(1 0 0)-oriented tetragonal Cs3H2F surface (I4/mmm, tetragonal), 8.7 Å thick; HLE17; computed electronic band gap: 2.95 eV
CsCuF3 (I4/mcm); DFT-r2SCAN; bulk modulus K: 36 GPa
tetragonal francium lithium tungsten oxide (FrLiWO4) (I-4, tetragonal); DD-r²SCANH; computed widest band gap in the vicinity of the Fermi level: 8.029 eV; computed E_LUMO − E_HOMO: 8.029 eV
iron iridium boride (FeIrB), (100)-cut slab, approximately 8 Å thick, indexed in the ordered unit cell, with Co on the outermost Fe sites; DFT-HSE06; density of electronic states g(E) within roughly 0.2 eV on either side of the Fermi level: 0.304 states/eV per atom; spin polarization around the Fermi energy: -5.74 %; maximum local spin moment: 3.213 Bohr magnetons
(0001)-oriented rhombohedral Ba-Sr-Ir compound Ba8Sr6Ir surface (R-3, rhombohedral), 14.1 Å thick; DFT-r2SCAN; surface energy per unit area: 0.30 J/m2
CdGa2O4 (Ama2), N substituting for O (site 1 of 3), 1 in 24; DFT-PBEsol; total spin magnetic moment of the cell: 1 Bohr magnetons; maximum local spin moment: 0.490 Bohr magnetons
monoclinic magnesium cadmium tin oxide (Mg2CdSn3O6) (Cm, monoclinic), neutral Cd vacancy, pure-element reservoirs, 48-atom supercell; r²SCAN+D3(BJ); E_form: 4.53 eV
hexagonal molybdenum telluride (MoTe2) (P-6m2, hexagonal), two-dimensional (2D) nanosheet, 4L; HSE12; computed electronic band gap: 1.60 eV; vs experimental value: MoTe2 (phase not stated): optical gap 1.1 eV (monolayer, approximate optical transition energy)